F⁻/NH4⁺ attack on the Si–O bond of Si(NH2)(OH)2–OSiH3 (SiON cluster model) in water (microsolvated by 3 additional H2O, c(preassociated etchant) = 1 mol/L, associative path) was studied in ωB97M-V/SMD//B3LYP-D4 (remark: this method missed its lab check), where its ΔE‡_elec(gas) contribution to ΔG‡ (25 °C) equals -66.4 kJ mol⁻¹, its continuum solvation contribution to the Gibbs energy of activation at 25 °C equals 50.5 kJ mol⁻¹, its ΔZPVE term in ΔG‡ (25 °C) equals 13.3 kJ mol⁻¹, its thermal enthalpy contribution to the Gibbs free energy of activation at 25 °C equals -4.0 kJ mol⁻¹ and its contribution of the entropy of activation to ΔG‡ at 25 °C (−TΔS‡) equals 63.3 kJ mol⁻¹. Within ωB97M-V/SMD//B3LYP-D4, the aqueous oxidation of the Si-Si bond of SiF3-SiH2OH (a cluster model of silicon) by HO2⁻ (3 further explicit waters, etchant at 1 mol/L, multistep oxidation) (remark: this method missed its lab check) is found to have a ΔE‡_elec(gas) contribution to ΔG‡ (25 °C) of 117.8 kJ mol⁻¹, a continuum solvation contribution to the Gibbs energy of activation at 25 °C of -35.4 kJ mol⁻¹, a ΔZPVE term in ΔG‡ (25 °C) of -16.3 kJ mol⁻¹, a thermal enthalpy contribution to the Gibbs free energy of activation at 25 °C of -2.6 kJ mol⁻¹ and a contribution of the entropy of activation to ΔG‡ at 25 °C (−TΔS‡) of 2.7 kJ mol⁻¹. the SiH(SiH3)2-H + HO2⁻ reaction (aqueous Si-H oxidation, cluster model of Si) (2 additional explicit water molecules, 1 M etchant, stepwise oxidation) was studied in ωB97M-V/SMD//B3LYP-D4 (remark: this method missed its lab check; probably too high, as this functional overestimates saddles with a long O-O bond), where its ΔE‡_elec(gas) contribution to ΔG‡ (25 °C) equals -63.5 kJ mol⁻¹, its continuum solvation contribution to the Gibbs energy of activation at 25 °C equals 94.4 kJ mol⁻¹, its ΔZPVE term in ΔG‡ (25 °C) equals 4.4 kJ mol⁻¹, its thermal enthalpy contribution to the Gibbs free energy of activation at 25 °C equals -1.3 kJ mol⁻¹ and its contribution of the entropy of activation to ΔG‡ at 25 °C (−TΔS‡) equals 53.5 kJ mol⁻¹. the aqueous cleavage of the Si-O bond of Si(CH3)2(OH)-OSi(OH)3 (a cluster model of a low-k organosilicate) by HF with H3O⁺ (3 further explicit waters, etchant at 1 mol/L, its parts already together, direct path with no adduct) was studied in ωB97M-V/SMD//B3LYP-D4 (remark: this method missed its lab check), where its ΔE‡_elec(gas) contribution to ΔG‡ (25 °C) equals 21.3 kJ mol⁻¹, its continuum solvation contribution to the Gibbs energy of activation at 25 °C equals -12.5 kJ mol⁻¹ and its thermal enthalpy contribution to the Gibbs free energy of activation at 25 °C equals 0.2 kJ mol⁻¹. aqueous-phase rupture of the Ge–Si linkage in GeH(SiH3)(OH)-SiH3, a cluster mimicking SiGe, by OH⁻ in the presence of N(CH3)4⁺ (3 additional explicit water molecules, 1 M preassociated etchant, direct pathway without adduct formation) was studied in ωB97M-V/SMD//B3LYP-D4 (remark: this method missed its lab check; ωB97M-V's barriers for Ge and SiGe are far above those from measured etch rates), where its ΔE‡_elec(gas) contribution to ΔG‡ (25 °C) equals -26.4 kJ mol⁻¹, its continuum solvation contribution to the Gibbs energy of activation at 25 °C equals 56.8 kJ mol⁻¹, its ΔZPVE term in ΔG‡ (25 °C) equals -4.0 kJ mol⁻¹, its thermal enthalpy contribution to the Gibbs free energy of activation at 25 °C equals 0.8 kJ mol⁻¹ and its contribution of the entropy of activation to ΔG‡ at 25 °C (−TΔS‡) equals 53.4 kJ mol⁻¹. Within ωB97M-V/SMD//B3LYP-D4, water attack on cluster-modeled SiGe (Si(GeH3)(OH)2-GeH3) with Si-Ge bond rupture in aqueous solution (1 M etchant, no further explicit water, direct path not via an adduct) (remark: this method missed its lab check; ωB97M-V's barriers for Ge and SiGe are far above those from measured etch rates) is found to have a ΔE‡_elec(gas) contribution to ΔG‡ (25 °C) of 125.2 kJ mol⁻¹, a continuum solvation contribution to the Gibbs energy of activation at 25 °C of -34.1 kJ mol⁻¹, a ΔZPVE term in ΔG‡ (25 °C) of 6.1 kJ mol⁻¹, a thermal enthalpy contribution to the Gibbs free energy of activation at 25 °C of -3.0 kJ mol⁻¹ and a contribution of the entropy of activation to ΔG‡ at 25 °C (−TΔS‡) of 28.8 kJ mol⁻¹. reaction of aqueous OH⁻ with the Si(OH)3–SbH2 cluster (Sb-doped Si model) breaking the Si–Sb bond (associative pathway, 3 additional explicit waters, etchant concentration 1 mol/L) was studied in ωB97M-V/SMD//B3LYP-D4 (remark: this method missed its lab check), where its ΔE‡_elec(gas) contribution to ΔG‡ (25 °C) equals 36.1 kJ mol⁻¹, its continuum solvation contribution to the Gibbs energy of activation at 25 °C equals 11.6 kJ mol⁻¹, its ΔZPVE term in ΔG‡ (25 °C) equals -2.6 kJ mol⁻¹, its thermal enthalpy contribution to the Gibbs free energy of activation at 25 °C equals -3.4 kJ mol⁻¹ and its contribution of the entropy of activation to ΔG‡ at 25 °C (−TΔS‡) equals 9.6 kJ mol⁻¹. Within ωB97M-V/SMD//B3LYP-D4, F⁻ attack on a Si(OSiH3)2F-OSiH3 cluster representing SiO2 with Si–O bond rupture in aqueous medium (associative pathway, 3 additional explicit waters, etchant concentration 1 mol/L) (remark: this method missed its lab check; rough, as its top isn't a saddle) is found to have a ΔE‡_elec(gas) contribution to ΔG‡ (25 °C) of -73.2 kJ mol⁻¹, a continuum solvation contribution to the Gibbs energy of activation at 25 °C of 67.3 kJ mol⁻¹, a ΔZPVE term in ΔG‡ (25 °C) of 11.4 kJ mol⁻¹, a thermal enthalpy contribution to the Gibbs free energy of activation at 25 °C of -5.9 kJ mol⁻¹ and a contribution of the entropy of activation to ΔG‡ at 25 °C (−TΔS‡) of 73.3 kJ mol⁻¹. the aqueous-phase reaction in which H2SO5 oxidizes the Ge-H bond of a GeH2(SiH3)-H cluster used to model SiGe (one-step oxidation by 1 molar preassociated etchant with 3 added explicit waters) was studied in ωB97M-V/SMD//B3LYP-D4 (remark: this method missed its lab check; B3LYP-D4 and ωB97M-V disagree, so the saddle may be misplaced; probably too high, as this functional overestimates saddles with a long O-O bond; ωB97M-V's barriers for Ge and SiGe are far above those from measured etch rates), where its ΔE‡_elec(gas) contribution to ΔG‡ (25 °C) equals 98.5 kJ mol⁻¹, its continuum solvation contribution to the Gibbs energy of activation at 25 °C equals -9.5 kJ mol⁻¹, its ΔZPVE term in ΔG‡ (25 °C) equals -2.5 kJ mol⁻¹, its thermal enthalpy contribution to the Gibbs free energy of activation at 25 °C equals 2.0 kJ mol⁻¹ and its contribution of the entropy of activation to ΔG‡ at 25 °C (−TΔS‡) equals 44.8 kJ mol⁻¹. splitting of Si(OH)3–CH3 (a cluster mimicking low-k organosilica) at the Si–C bond by OH⁻ under aqueous conditions (associative pathway, 6 additional explicit waters, etchant concentration 1 mol/L) was studied in ωB97M-V/SMD//B3LYP-D4 (remark: this method missed its lab check; B3LYP-D4 and ωB97M-V disagree, so the saddle may be misplaced), where its ΔE‡_elec(gas) contribution to ΔG‡ (25 °C) equals 80.4 kJ mol⁻¹, its continuum solvation contribution to the Gibbs energy of activation at 25 °C equals 56.5 kJ mol⁻¹, its ΔZPVE term in ΔG‡ (25 °C) equals -4.6 kJ mol⁻¹, its thermal enthalpy contribution to the Gibbs free energy of activation at 25 °C equals -2.5 kJ mol⁻¹ and its contribution of the entropy of activation to ΔG‡ at 25 °C (−TΔS‡) equals 7.8 kJ mol⁻¹. Within ωB97M-V/SMD//B3LYP-D4, the silicon nitride wet-etch step in which aqueous F⁻ with NH4⁺ breaks the Si-N bond of the model cluster Si(NHSiH3)(NH2)2-NHSiH3 (microsolvated by 3 additional H2O, c(preassociated etchant) = 1 mol/L, associative path) (remark: this method missed its lab check; probably overstates the barrier, as another protonated group would leave first; ωB97M-V's Si-N barriers are far below those from measured etch rates) is found to have a ΔE‡_elec(gas) contribution to ΔG‡ (25 °C) of 89.4 kJ mol⁻¹, a continuum solvation contribution to the Gibbs energy of activation at 25 °C of -26.1 kJ mol⁻¹, a ΔZPVE term in ΔG‡ (25 °C) of -9.7 kJ mol⁻¹, a thermal enthalpy contribution to the Gibbs free energy of activation at 25 °C of -2.9 kJ mol⁻¹ and a contribution of the entropy of activation to ΔG‡ at 25 °C (−TΔS‡) of 6.8 kJ mol⁻¹. Within ωB97M-V/SMD//B3LYP-D4, the aqueous oxidation of the Si-H bond of Si(CH3)3-H (a cluster model of hydrogen-rich SiC or SiCO) by H2O2 (3 further explicit waters, etchant at 1 mol/L, one-step oxidation) (remark: this method missed its lab check; B3LYP-D4 and ωB97M-V disagree, so the saddle may be misplaced; probably too high, as this functional overestimates saddles with a long O-O bond) is found to have a ΔE‡_elec(gas) contribution to ΔG‡ (25 °C) of 96.7 kJ mol⁻¹, a continuum solvation contribution to the Gibbs energy of activation at 25 °C of 28.8 kJ mol⁻¹, a ΔZPVE term in ΔG‡ (25 °C) of -7.4 kJ mol⁻¹, a thermal enthalpy contribution to the Gibbs free energy of activation at 25 °C of 1.8 kJ mol⁻¹ and a contribution of the entropy of activation to ΔG‡ at 25 °C (−TΔS‡) of 45.2 kJ mol⁻¹.